* ZnCuSi in No. 189, cell parameters taken from ScCuSi: GGA-PBE mean nearest-neighbor separation 2.521 Å, mean bond length between the Zn site and its 15 nearest neighbours 3.016 Å
* LiAgIn2S4 in No. 82, cell parameters taken from LiAgIn2Se4: PET-OMAD-S (machine-learned potential) second-order elastic constant C44 24.15 GPa
* BiSb3Se3Te3 in No. 160, (001) biaxial strain, ε∥ = -2.25%, ε⊥ = 0: PET-OMAD-S+D3(BJ) (machine-learned potential) total energy per atom referenced to zero strain 9.549 meV/atom, mean biaxial stress (tension positive) -2.615 GPa
* Cd2SnGeO6 in No. 146: LDA theoretical min. direct gap 0.999 eV
* AgAl in No. 166, cell parameters taken from InAl: GGA-PBEsol mean nearest-neighbor separation 3.054 Å, mean bond length between the Ag site and its 12 nearest neighbours 3.108 Å
* SnWO5 in No. 107: PET-OMat-S (machine-learned potential) wavenumber of the lowest-lying optical phonon at the Brillouin zone centre (negative if imaginary) -148.2 cm-1
* SnMoS4 in No. 187, uniaxial strain ε = +1.5% along [0001]: LDA V/N 19 Å3/atom
* HfZrN2 in P-6m2, +1.6% biaxial strain in the (0001) plane: LDA strain perpendicular to the (0001) plane -0.722 %
* HfTiN2 in No. 156: GGA-PBE DOS near EF (about ±0.4 eV) 0.347 states/eV per atom
* MgZnO2 in No. 160, -1.2% (0001) biaxial strain: GGA-PBEsol CBM effective mass 0.24 m0
* Ta3CN2 in Amm2, +1.6% uniaxial strain along [100]: GGA-PBE theoretical electronic band gap 0.0 eV
* W2Sn2Se3Te5 in No. 156: rev-vdW-DF2 mass density 7.721 g cm⁻³, mean nearest-neighbor separation 2.792 Å, cell parameter a 3.570 Å, c-axis lattice parameter 28.84 Å, mean bond length between the Sn site and its 6 nearest neighbours 2.986 Å
* lanthanum hexaboride in No. 221: r²SCAN+D3(BJ) DOS near EF (about ±0.2 eV) 0.120 states/eV per atom
* TaNbN2 in P-6m2, +2.4% biaxial strain in the (10-10) plane: PET-OMat-S (machine-learned potential) total energy per atom referenced to zero strain 22.85 meV/atom, mean biaxial stress (tension positive) 13.58 GPa
* Bi2BAlO6 in No. 123: GGA-PBE ΔHf -1.5 eV per atom
* 6H-carborundum, +1.5% (0001) biaxial strain: PW91 theoretical min. direct gap 3.159 eV; vs experiment: unstrained SiC (cubic, F-43m): smallest direct gap = 6.0 eV (300 K)
* Au4InBi in No. 187, 8 GPa: PET-OMat-S (machine-learned potential) V/N 20 Å3/atom
* TiW3Al2C2 in No. 187: GGA-PBEsol mass density 10.70 g cm⁻³, mean nearest-neighbor separation 2.272 Å, cell parameter a 2.988 Å, c-axis lattice parameter 27.18 Å
* HfNb3N4 in No. 187: WC DOS near EF (about ±0.2 eV) 0.190 states/eV per atom
* ThNi2Ge2 in No. 139, +1.5% (001) biaxial strain: r²SCAN (remark: without LO-TO splitting) highest-frequency Γ mode without LO–TO splitting 239 cm-1
* L10 PtHg: r²SCAN DOS near EF (about ±0.2 eV) 0.259 states/eV per atom, avg. Fermi velocity vF 10.70 10⁵ m/s
* Ta2ZnSi in No. 47, cell parameters taken from Ta2ZnGe: PET-OMat-S (machine-learned potential) wavenumber of the lowest-lying optical phonon at the Brillouin zone centre (negative if imaginary) -28.67 cm-1
* willemite-II trisilicon tetranitride in No. 220: PW91 (remark: doubtful: it includes the strain energy of another functional's geometry) ΔHf -1.0 eV per atom; vs experiment: Si3N4 (β, P63): formation enthalpy = -827.8 kJ/mol, or -1.226 eV/atom
* V2WMoS8 in No. 187, +0.75% (0001) biaxial strain: LDA DOS near EF (about ±0.4 eV) 0.392 states/eV per atom, largest local magnetic moment (spin contribution) 0.000 Bohr magnetons